* pristine Ru(0001), reaction [C6H4N3]H* + Hf(NMe2)4 → [C6H4N3]Hf(NMe2)3* + HNMe2 (Hf(NMe2)4 = tetrakis(dimethylamido)hafnium) at a full inhibitor layer of benzotriazole (bound by benzotriazole → C6H5N3*; 1.9 per nm²), lateral cell area 1.57 nm², under 10 Pa of gas: transition-state theory on r2SCAN+rVV10 (remark: not checked against measurements; a higher saddle may lie on the way; with estimated vibrations) Arrhenius activation energy of the reaction from the adsorbed state at 250 °C 0.46 eV, log10(A / s⁻¹) for the reaction from the adsorbed state at 250 °C 13.1, common logarithm of the forward reaction rate coefficient (per second, from the adsorbed state) at 250 °C 8.7, base-10 logarithm of the reverse rate coefficient in s⁻¹ at 250 °C 6.7, log10 of the probability of reaction per gas-surface collision at 250 °C -0.7
* amorphous TiO2 with 4.1 OH/nm², reaction C4H10O3P* + H2O → BuPO3H2 + OH* at a full inhibitor layer of butylphosphonic acid (bound by BuPO3H2 + OH* → PC4H10O3* + H2O; 3.4 per nm²), lateral cell area 1.46 nm², under 10 Pa of gas: transition-state theory on r2SCAN+rVV10 (remark: this method missed its lab check on layers' densities and losses; an unconfirmed saddle; one patch of a glass that a learned potential made; the products lie above the transition state; the saddle covers only an earlier part of the step; the saddle covers only part of the step; the top comes before the co-reactant splits; with estimated vibrations) Arrhenius activation energy of the reaction from the adsorbed state at 250 °C 0.77 eV, log10(A / s⁻¹) for the reaction from the adsorbed state at 250 °C 14.7, common logarithm of the forward reaction rate coefficient (per second, from the adsorbed state) at 250 °C 7.4, log10 of the probability of reaction per gas-surface collision at 250 °C -14.0
* amorphous Al2O3 with 7.2 OH/nm², reaction O-H* + MoCl5 → O-MoCl4* + HCl at a full inhibitor layer of (dimethylamino)trimethylsilane (bound by SiMe3(NMe2) + H* → SiC3H9* + C2H7N; 2.7 per nm²), lateral cell area 1.11 nm², under 10 Pa of gas: transition-state theory on rev-vdW-DF2//r2SCAN+rVV10 (remark: not checked against measurements; one patch of a glass that a learned potential made; the slab has a lower form; with estimated vibrations) Arrhenius activation energy of the reaction from the adsorbed state at 400 °C 1.13 eV, common logarithm of the forward reaction rate coefficient (per second, from the adsorbed state) at 400 °C 3.3, base-10 logarithm of the reverse rate coefficient in s⁻¹ at 400 °C 12.7, log10 of the probability of reaction per gas-surface collision at 400 °C -10.0
* amorphous Si3N4 (4.3 NH2 and 4.3 NH per nm²) with MoF6 chemisorbed at a surface N-H site as N-MoF5* after loss of HF, reaction MoF5* + H2 → MoHF4* + HF, lateral cell area 1.16 nm², under 10 Pa of gas: transition-state theory on optB88-vdW//r2SCAN+rVV10 (remark: not checked against measurements; its edge-sharing tetrahedra may be unusually reactive; one patch of a glass that a learned potential made; the precursor's own reaction is doubtful; the saddle may be that of another motion; the slab has a lower form) Arrhenius activation energy of the reaction from the adsorbed state at 250 °C 1.10 eV, common logarithm of the forward reaction rate coefficient (per second, from the adsorbed state) at 250 °C -1.3, base-10 logarithm of the reverse rate coefficient in s⁻¹ at 250 °C 11.8, log10 of the probability of reaction per gas-surface collision at 250 °C -15.6
* model Ru native oxide: disordered RuO2 overlayer on Ru(0001), 3.8 OH per nm², reaction [C4H9S]* + Ru(tmm)(CO)3 → [C4H9S]Ru(tmm)(CO)2* + CO (Ru(tmm)(CO)3 = tricarbonyl(trimethylenemethane)ruthenium) at a full inhibitor layer of butanethiol (bound by BuSH + OH* → C4H9S* + H2O; 3.8 per nm²), lateral cell area 1.57 nm², under 10 Pa of gas: transition-state theory on r2SCAN+rVV10 (remark: not checked against measurements; one patch of a glass that a learned potential made; with estimated vibrations) Arrhenius activation energy of the reaction from the adsorbed state at 250 °C 1.92 eV, log10(A / s⁻¹) for the reaction from the adsorbed state at 250 °C 12.4, common logarithm of the forward reaction rate coefficient (per second, from the adsorbed state) at 250 °C -6.1, base-10 logarithm of the reverse rate coefficient in s⁻¹ at 250 °C 12.1, log10 of the probability of reaction per gas-surface collision at 250 °C -18.6
* bare W(110), reaction Ru(EtCp)2 → C14H17Ru* + H* (by C-H scission; Ru(EtCp)2 = bis(ethylcyclopentadienyl)ruthenium) at a full inhibitor layer of butylphosphonic acid (bound by BuPO3H2 → PC4H10O3* + ½ H2; 5.4 per nm²), less one molecule per cell,, 1.48 nm² cell, gas at 10 Pa: transition-state theory on r2SCAN+rVV10 (remark: not checked against measurements; an unconfirmed saddle; the reference layer relaxed to a lower form; with estimated vibrations) Arrhenius activation energy of the reaction from the adsorbed state at 250 °C 1.57 eV, log10(A / s⁻¹) for the reaction from the adsorbed state at 250 °C 12.6, common logarithm of the forward reaction rate coefficient (per second, from the adsorbed state) at 250 °C -2.5, base-10 logarithm of the reverse rate coefficient in s⁻¹ at 250 °C 8.4, log10 of the probability of reaction per gas-surface collision at 250 °C -16.3
* 2×1-reconstructed Si(100) with both atoms of each dimer terminated by one Cl apiece, reaction PCl3 → PCl2* + Cl* (opening one of the surface's Si-Si bonds), lateral cell area 1.18 nm², under 10 Pa of gas: transition-state theory on optB88-vdW//r2SCAN+rVV10 (remark: r2SCAN+rVV10 missed its lab check on sticking probabilities) Arrhenius activation energy of the reaction from the adsorbed state at 250 °C 2.18 eV, common logarithm of the forward reaction rate coefficient (per second, from the adsorbed state) at 250 °C -8.7, base-10 logarithm of the reverse rate coefficient in s⁻¹ at 250 °C 5.7, log10 of the forward rate per site in s⁻¹ at 250 °C, ignoring the reverse reaction -17.5
* pristine Pt(111), reaction [C5H14NSi]* + HfCl4 → Cl* + [C5H14NSi]HfCl3* at a full inhibitor layer of (dimethylamino)trimethylsilane (bound by SiMe3(NMe2) → SiC5H14N* + ½ H2; 1.8 per nm²), lateral cell area 1.67 nm², under 10 Pa of gas: transition-state theory on optB88-vdW//r2SCAN+rVV10 (remark: not checked against measurements; from a constrained structure, not a true saddle; the top may be a constrained point on the way into the layer; with estimated vibrations) Arrhenius activation energy of the reaction from the adsorbed state at 250 °C 0.38 eV, common logarithm of the forward reaction rate coefficient (per second, from the adsorbed state) at 250 °C 8.4, base-10 logarithm of the reverse rate coefficient in s⁻¹ at 250 °C 6.8, log10 of the forward rate per site in s⁻¹ at 250 °C, ignoring the reverse reaction 0.7
* hydroxylated (-111) surface of monoclinic ZrO2, with 4.5 bridging OH groups per nm², reaction O-H* + SiMe3(NMe2) → O-SiMe3* + HNMe2 (SiMe3(NMe2) = (dimethylamino)trimethylsilane), lateral cell area 1.33 nm², under 10 Pa of gas: transition-state theory on rev-vdW-DF2//r2SCAN+rVV10 (remark: this method missed its lab check on sticking probabilities; includes a rearrangement of the surface) Arrhenius activation energy of the reaction from the adsorbed state at 250 °C 0.80 eV, common logarithm of the forward reaction rate coefficient (per second, from the adsorbed state) at 250 °C 4.4
* model of the native oxide film on cobalt, wurtzite CoO(0001) with bridging OH at a surface density of 5.7 nm⁻², reaction O-H* + Hf(NMe2)4 → O-Hf(NMe2)3* + HNMe2 (Hf(NMe2)4 = tetrakis(dimethylamido)hafnium) at a full inhibitor layer of acetic acid (bound by AcOH + OH* → C2H3O2* + H2O; 5.7 per nm²), less one molecule per cell,, lateral cell area 1.40 nm², under 10 Pa of gas: transition-state theory on rev-vdW-DF2//r2SCAN+rVV10 (remark: not checked against measurements; this method nearly closes the oxide's gap; with estimated vibrations) Arrhenius activation energy of the reaction from the adsorbed state at 250 °C 1.37 eV, common logarithm of the forward reaction rate coefficient (per second, from the adsorbed state) at 250 °C -5.2, base-10 logarithm of the reverse rate coefficient in s⁻¹ at 250 °C 5.1, log10 of the probability of reaction per gas-surface collision at 250 °C -18.7
* dimerized (100) face of Si0.5Ge0.5 (2×1 reconstruction, every dimer atom singly H-terminated), reaction Mo(CO)6 → Mo(CO)5* + CO, lateral cell area 1.22 nm², under 10 Pa of gas: transition-state theory on optB88-vdW//r2SCAN+rVV10 (remark: r2SCAN+rVV10 missed its lab check on sticking probabilities; one random arrangement of the alloy) Arrhenius activation energy of the reaction from the adsorbed state at 250 °C 1.30 eV, common logarithm of the forward reaction rate coefficient (per second, from the adsorbed state) at 250 °C 1.2, base-10 logarithm of the reverse rate coefficient in s⁻¹ at 250 °C 5.0, log10 of the probability of reaction per gas-surface collision at 250 °C -11.4
* amorphous SiO2 with 4.1 OH/nm², reaction O-H* + Hf(MeCp)2Me(OMe) → O-Hf(MeCp)2(OMe)* + CH4 (Hf(MeCp)2Me(OMe) = methoxo(methyl)bis(methylcyclopentadienyl)hafnium), lateral cell area 1.45 nm², under 10 Pa of gas: transition-state theory on ωB97M-V//r2SCAN+rVV10 (remark: r2SCAN+rVV10 missed its lab check on sticking probabilities; a lower path may exist; one patch of a glass that a learned potential made; the reference surface relaxed to a lower form; the slab has a lower form; with estimated vibrations) Arrhenius activation energy of the reaction from the adsorbed state at 250 °C 0.93 eV, common logarithm of the forward reaction rate coefficient (per second, from the adsorbed state) at 250 °C 3.5, base-10 logarithm of the reverse rate coefficient in s⁻¹ at 250 °C -8.0, log10 of the probability of reaction per gas-surface collision at 250 °C -1.9
* amorphous Ta2O5 with 4.7 OH per nm², reaction O-H* + SiMe3(NMe2) → O-SiMe3* + HNMe2 (SiMe3(NMe2) = (dimethylamino)trimethylsilane), 1.27 nm² cell, gas at 10 Pa: transition-state theory on r2SCAN+rVV10 (remark: this method missed its lab check on sticking probabilities; a lower path may exist; one patch of a glass that a learned potential made; the slab has a lower form; with estimated vibrations) Arrhenius activation energy of the reaction from the adsorbed state at 250 °C 0.61 eV, log10(A / s⁻¹) for the reaction from the adsorbed state at 250 °C 14.7, common logarithm of the forward reaction rate coefficient (per second, from the adsorbed state) at 250 °C 8.8, base-10 logarithm of the reverse rate coefficient in s⁻¹ at 250 °C 4.6, log10 of the probability of reaction per gas-surface collision at 250 °C -0.2
* AlN(0001), with NH2 on three in four of the top Al atoms and NH3 on the rest, reaction N-H* + Ru(EtCp)(dmpd) → N-Ru(EtCp)* + Hdmpd (Ru(EtCp)(dmpd) = (2,4-dimethylpentadienyl)(ethylcyclopentadienyl)ruthenium), 1.00 nm² cell, gas at 10 Pa: transition-state theory on r2SCAN+rVV10 (remark: this method missed its lab check on sticking probabilities; a higher saddle may lie on the way; crowded by its periodic images; the polar slab has an unscreened field) Arrhenius activation energy of the reaction from the adsorbed state at 250 °C 2.74 eV, log10(A / s⁻¹) for the reaction from the adsorbed state at 250 °C 12.7, common logarithm of the forward reaction rate coefficient (per second, from the adsorbed state) at 250 °C -13.7, base-10 logarithm of the reverse rate coefficient in s⁻¹ at 250 °C 7.7, log10 of the probability of reaction per gas-surface collision at 250 °C -24.7
* pristine TiN(100), reaction C6H9* + H2 → hexyne + H* at a full inhibitor layer of 3-hexyne (bound by hexyne → C6H9* + ½ H2; 2.8 per nm²), lateral cell area 1.78 nm², under 10 Pa of gas: transition-state theory on optB88-vdW//r2SCAN+rVV10 (remark: r2SCAN+rVV10 missed its lab check on layers' densities and losses) Arrhenius activation energy of the reaction from the adsorbed state at 250 °C 0.59 eV, common logarithm of the forward reaction rate coefficient (per second, from the adsorbed state) at 250 °C 6.7, base-10 logarithm of the reverse rate coefficient in s⁻¹ at 250 °C 8.5, Arrhenius activation energy for desorption of the gaseous product at 250 °C 0.74 eV, log10[k_des(product) (s⁻¹)] at 250 °C 10.3, log10 of the probability of reaction per gas-surface collision at 250 °C -7.6
* amorphous HfO2 with 6.7 OH/nm², reaction O-H* + HfCp2Cl2 → O-Hf(C5H5)2Cl* + HCl (HfCp2Cl2 = dichlorobis(cyclopentadienyl)hafnium) at a full inhibitor layer of bis(dimethylamino)dimethylsilane (bound by SiMe2(NMe2)2 + H* → SiC4H12N* + C2H7N; 1.7 per nm²), lateral cell area 1.19 nm², under 10 Pa of gas: transition-state theory on optB88-vdW//r2SCAN+rVV10 (remark: not checked against measurements; from a constrained structure, not a true saddle; one patch of a glass that a learned potential made; with estimated vibrations) Arrhenius activation energy of the reaction from the adsorbed state at 250 °C 1.35 eV, common logarithm of the forward reaction rate coefficient (per second, from the adsorbed state) at 250 °C 0.4, log10 of the probability of reaction per gas-surface collision at 250 °C -12.5
* pristine Mo(110), reaction [C6H5N]H* + TaCl5 → [C6H5N]TaCl4* + HCl at a full inhibitor layer of aniline (bound by aniline → C6H6N* + ½ H2; 2.6 per nm²), lateral cell area 1.54 nm², under 10 Pa of gas: transition-state theory on rev-vdW-DF2//r2SCAN+rVV10 (remark: not checked against measurements; with estimated vibrations) Arrhenius activation energy of the reaction from the adsorbed state at 400 °C 1.14 eV, common logarithm of the forward reaction rate coefficient (per second, from the adsorbed state) at 400 °C 4.7, base-10 logarithm of the reverse rate coefficient in s⁻¹ at 400 °C 8.6, Arrhenius activation energy for desorption of the gaseous product at 400 °C 0.36 eV, log10[k_des(product) (s⁻¹)] at 400 °C 12.5, log10 of the probability of reaction per gas-surface collision at 400 °C -7.4
* pristine Co(0001), reaction SiMe3(NMe2) → C5H14NSi* + H* (by C-H scission; SiMe3(NMe2) = (dimethylamino)trimethylsilane), lateral cell area 0.84 nm², under 10 Pa of gas: transition-state theory on r2SCAN+rVV10 (remark: this method missed its lab check on sticking probabilities) Arrhenius activation energy of the reaction from the adsorbed state at 250 °C 0.56 eV, log10(A / s⁻¹) for the reaction from the adsorbed state at 250 °C 13.8, common logarithm of the forward reaction rate coefficient (per second, from the adsorbed state) at 250 °C 8.4, base-10 logarithm of the reverse rate coefficient in s⁻¹ at 250 °C 5.4, log10 of the probability of reaction per gas-surface collision at 250 °C -0.5
* bare Cu(111), reaction [C4H9S]* + Hf(NMe2)4 → NMe2* + [C4H9S]Hf(NMe2)3 (Hf(NMe2)4 = tetrakis(dimethylamido)hafnium) at a full inhibitor layer of butanethiol (bound by BuSH → C4H9S* + ½ H2; 6.1 per nm²), 1.48 nm² cell, gas at 10 Pa: transition-state theory on optB88-vdW//r2SCAN+rVV10 (remark: not checked against measurements; a surface atom is drawn up, over an unknown barrier; an inhibitor lifts off the surface, over an unknown barrier; from a constrained structure, not a true saddle; includes a rearrangement of the surface; the top may be a constrained point on the way into the layer; with estimated vibrations) Arrhenius activation energy of the reaction from the adsorbed state at 250 °C 2.75 eV, common logarithm of the forward reaction rate coefficient (per second, from the adsorbed state) at 250 °C -16.6, log10 of the probability of reaction per gas-surface collision at 250 °C -29.9